* ordered ZnSn0.5Si0.5N2 (Pmn21): r²SCAN+rVV10 volume 11.7 Å³/atom
* Au4Pd3Y2 (Cmcm), nonmagnetic calculation: r2SCAN volume 18.6 Å³/atom
* TiAlSc3Ge3O14 (R-3m), nonmagnetic calculation: r2SCAN volume 9.9 Å³/atom
* V2UO6 (P-31m): r2SCAN volume 11.5 Å³/atom
* Pt3DySi2 (C2/m): r2SCAN volume 16.7 Å³/atom
* V2Bi24O41 (P222): PBE0 volume 16.4 Å³/atom
* Zn6MnLi (P4/mmm): r2SCAN volume 13.9 Å³/atom
* InHg2CuS4 (I-42m): r2SCAN volume 23.5 Å³/atom
* SrPt3Cu2 (P6/mmm): r2SCAN volume 17.4 Å³/atom
* Ta2HfB2 (Immm): r2SCAN volume 14.6 Å³/atom
* Th2GeI2 (R-3m): rVV10 volume 35.6 Å³/atom
* chalcopyrite BeSiAs2 (I-42d): HSE06 volume 18.9 Å³/atom
* In8Sc7BiSe16 (C2/m): r2SCAN volume 26.0 Å³/atom
* Ta2Au (P42/mnm): r2SCAN volume 17.5 Å³/atom
* TlScS2 (P63/mmc): r²SCANh volume 23.2 Å³/atom
* Mo15In3S19 (P21/m): r2SCAN volume 20.1 Å³/atom